First-principles data

formula, space group, system, functional, remark, result
VMo2S3Se3, P3m1, -, TASK, -, spin polarisation of the electronic states near the Fermi level 38.83 %
Pt₇Ni₂, "P3̄1m, #162", external pressure of 5 GPa, LDA, doubtful, spin polarisation of the electronic states near the Fermi level -37.52 %
TiMo₂CN₂, "P3m1, #156", -, mBEEF, -, spin polarisation of the electronic states near the Fermi level -49.31 %; largest on-site spin moment 0.327 μB
Tl₂VF₆, "Fm3̄m, #225", uniaxially strained by -0.8% along [111], optB88-vdW, -, spin polarisation of the electronic states near the Fermi level 100 %; largest on-site spin moment 0.954 μB
Mn₂CoSn, "F4̄3m, #216", biaxially strained by +1% in the (111) plane, r2SCAN, "doubtful: the run may have ended in a false, metastable or unconverged electronic or spin state", spin polarisation of the electronic states near the Fermi level 67.96 %; largest on-site spin moment 3.926 μB
A15 Fe, "Pm3̄n, #223", -, PBEsol, doubtful: two programs disagree under PBEsol, spin polarisation of the electronic states near the Fermi level 55.96 %
Mn₃ZnN antiperovskite, -, -, PBEsol, -, spin polarisation of the electronic states near the Fermi level -12.15 %; frequency of the highest optical mode at Γ in the computed cell 655.0 cm-1
Cu3Au-type Pt₃Ni, -, sheared by +2.25% between the [110] and [001] axes, HSE06, doubtful, spin polarisation of the electronic states near the Fermi level 7.57 %
Au₂CrO₂, "P3̄m1, #164", biaxially strained by +0.5% in the (0001) plane, WC, -, spin polarisation of the electronic states near the Fermi level 86.75 %; largest on-site spin moment 2.374 μB
Ba₂IrPtO₆, "Fm3̄m, #225", -, r2SCAN, not the ground state, spin polarisation of the electronic states near the Fermi level -72.55 %; largest on-site spin moment 1.218 μB
ZrCrAu₈, "P4/m, #83", with the lattice vectors of ZrTiAu₈, r²SCAN+rVV10, doubtful, spin polarisation of the electronic states near the Fermi level 34.23 %
ordered Ni₅Sn₀.₅Ge₀.₅, "C2/m, #12", -, r²SCAN-L, -, spin polarisation of the electronic states near the Fermi level -32.37 %; largest on-site spin moment 0.318 μB
BaOsAsO₆, "P312, #149", -, PBEsol, not the ground state, spin polarisation of the electronic states near the Fermi level 55.69 %
Cu₂NiPt, "P4/mmm, #123", with the lattice vectors of Cu₂NiCo, HSE06, -, spin polarisation of the electronic states near the Fermi level -15.16 %; largest on-site spin moment 0.926 μB
K₂TaRuO₆, "Fm3̄m, #225", -, r2SCAN, not the ground state, spin polarisation of the electronic states near the Fermi level 51.36 %; largest on-site spin moment 1.858 μB
FeIr₇, "Fm3̄m, #225", external pressure of 5 GPa, HSE06, not the ground state, spin polarisation of the electronic states near the Fermi level -3.92 %; largest on-site spin moment 3.724 μB